Simulation summary

Q: What does TASK on r²SCAN geometries give for substitutionally Ge-doped MgZnO2 (Pmc21), Ge_Mg on 3.12% of the Mg sites, 6.6×10²⁰ cm⁻³ (ordered alloy, neutral dopants in a periodic supercell, undoped r2SCAN lattice parameters, without SOC) (remark: not checked against measurements)?
A: The energy of the lowest split conduction-band-edge level in the doped crystal relative to the undoped edge is -2.237 eV, the unfolding weight of the lowest-energy CBM sublevel is 8 %, the doping-induced shift of the second-lowest level of the split conduction band edge is 0.149 eV and the spectral weight of the second-lowest level of the split conduction band edge is 89 %.

Q: What does LAK on r²SCAN geometries give for CdTe (F-43m) at a substitutional N doping level of 2.3×10²⁰ cm⁻³ (Te-site dopant fraction x = 1.56%) (ordered doping with neutral centers, lattice parameters constrained to undoped r2SCAN+rVV10 values, excluding spin-orbit coupling) (remark: not checked against measurements)?
A: The energy of the lowest split conduction-band-edge level in the doped crystal relative to the undoped edge is -0.133 eV, the unfolding weight of the lowest-energy CBM sublevel is 88 %, the doping-induced shift of the second-lowest level of the split conduction band edge is 0.644 eV and the spectral weight of the second-lowest level of the split conduction band edge is 10 %.

Task: estimate the HSE06 on r²SCAN geometries result for SrTiO3 in the cubic Pm-3m structure with 12.5% of the Ti atoms replaced by W (2.1×10²¹ cm⁻³) (periodic charge-neutral doping, pristine r2SCAN lattice constants, SOC not included) (remark: not checked against measurements).
Answer: energy change from undoped to doped crystal for the lowest majority-spin sublevel of the conduction band minimum -0.692 eV, spectral weight carried by the lowest component of the split majority-spin conduction band edge 60 %, energy change from undoped to doped crystal for the second-lowest majority-spin sublevel of the conduction band minimum 0.149 eV and spectral weight of the second-lowest CBM-derived level (majority spin) 38 %

Task: estimate the LAK on r²SCAN+rVV10 geometries result for Br-substituted 2H-MoS2 (P63/mmc, 1.56% of S replaced, N_Br = 5.8×10²⁰ cm⁻³) (3D bulk layered phase, charge-neutral ordered dopants, undoped r2SCAN+rVV10 cell, dopant site with only a mirror plane (m), no spin-orbit) (remark: not checked against measurements; another form is close in energy, and other methods may prefer it).
Answer: energy change from undoped to doped crystal for the lowest majority-spin sublevel of the conduction band minimum -0.474 eV, spectral weight carried by the lowest component of the split majority-spin conduction band edge 10 %, energy change from undoped to doped crystal for the second-lowest majority-spin sublevel of the conduction band minimum -0.056 eV, spectral weight of the second-lowest CBM-derived level (majority spin) 53 %, energy shift with doping of the third-lowest level split from the conduction band edge (majority spin) 0.068 eV and spectral weight of the third-lowest CBM-derived level (majority spin) 32 %

Q: What does HSE06 on r²SCAN+rVV10 geometries give for N-substituted 2H-MoTe2 (P63/mmc, 6.25% of the Te sublattice, 1.6×10²¹ dopants/cm³) (bulk layered structure, periodically repeated neutral impurities, r2SCAN+rVV10 lattice of the pure host, spin-orbit coupling not included) (remark: not checked against measurements)?
A: The energy of the lowest split conduction-band-edge level in the doped crystal relative to the undoped edge is 0.158 eV, the unfolding weight of the lowest-energy CBM sublevel is 58 %, the doping-induced shift of the second-lowest level of the split conduction band edge is 0.371 eV and the spectral weight of the second-lowest level of the split conduction band edge is 8 %.

Q: What does r2SCAN meta-GGA give for CdTe (F-43m) at a substitutional N doping level of 4.5×10²⁰ cm⁻³ (Te-site dopant fraction x = 3.12%) (ordered doping with neutral centers, lattice parameters constrained to undoped r2SCAN+rVV10 values, excluding spin-orbit coupling) (remark: not checked against measurements)?
A: The energy of the lowest split conduction-band-edge level in the doped crystal relative to the undoped edge is -0.217 eV, the unfolding weight of the lowest-energy CBM sublevel is 86 %, the doping-induced shift of the second-lowest level of the split conduction band edge is 0.800 eV and the spectral weight of the second-lowest level of the split conduction band edge is 9 %.

Task: estimate the TASK on r²SCAN geometries result for F-doped GaN (P63mc, 2.78% of N sites substituted, 1.2×10²¹ cm⁻³) (neutral dopant array, unrelaxed cell (undoped r2SCAN lattice), site symmetry m, SOC off) (remark: not checked against measurements; another form is close in energy, and other methods may prefer it; the conduction band edge is ill-defined).
Answer: energy of the lowest split conduction-band-edge level in the doped crystal relative to the undoped edge -1.991 eV, unfolding weight of the lowest-energy CBM sublevel 18 %, doping-induced shift of the second-lowest level of the split conduction band edge 0.345 eV and spectral weight of the second-lowest level of the split conduction band edge 78 %

Q: What does TASK on r²SCAN geometries give for 4H-SiC (space group P6₃mc) in which Mg replaces 6.25% of the Si atoms (3.0×10²¹ cm⁻³) (ordered neutral k-site dopants, 4 C neighbors, undoped-host lattice (r2SCAN), site sym. 3m, w/o SOC) (remark: not checked against measurements; another form is close in energy, and other methods may prefer it)?
A: The minority-spin energy shift of the lowest split CBM component (doped minus undoped) is -0.007 eV, the minority-spin spectral weight of the lowest CBM sublevel is 61 %, the change in energy with doping of the next-to-lowest level split from the bottom of the conduction band, for minority spin is 0.381 eV and the 2nd-lowest E_c sublevel spectral weight (minority spin) is 35 %.